Simulation summary

[PBEsol] Ca2MnGe2 (C2/m): lattice constant a = 10.96 Å, lattice constant b = 4.315 Å, lattice constant c = 10.36 Å
[r2SCAN] Ga4Al3P2As5 (P1), C at the P position (C_P) (next to 2 Al and 2 Ga), site fraction 1/4: lattice constant a = 3.888 Å, lattice constant b = 6.794 Å, lattice constant c = 11.84 Å, mean distance from the doped site to its 4 nearest neighbours = 2.014 Å, change in volume per atom = -3.644 %